## (0001) surface of α-quartz SiO2 with 9.7 geminal silanols per nm², after 6.3 OH/nm² have been substituted by F, one impact of a neutral 50 eV Ar atom, incident along the normal, on a line that passes 0.42 Å from F at the top and 1.70 Å from H 0.1 Å below the top, slab at 0 K, depths below the host's highest atom, negative above it
r2SCAN molecular dynamics results
remark: the total energy wasn't well conserved; one trajectory, not a mean
Ek(slab) after 0.8 fs: 0.00 eV
Ek(slab) after 5 fs: 0.00 eV
Ek(slab) after 9.2 fs: 0.04 eV
Ek(slab) after 13.5 fs: 2.01 eV
Ek(slab) after 16.2 fs: 9.00 eV
Ek(slab) after 20.2 fs: 22.00 eV

## Si(100)-(2×1), with one Cl on each dimer atom, one impact of a neutral 50 eV Ar atom, incident at 75° from the normal, on a line that passes 0.97 Å from Cl 1.9 Å above the top and 0.70 Å from Cl 1.9 Å above the top, slab at 0 K, depths below the host's highest atom, negative above it
r2SCAN molecular dynamics results
remark: one trajectory, not a mean
Ek(slab) after 537.4 fs: 1.47 eV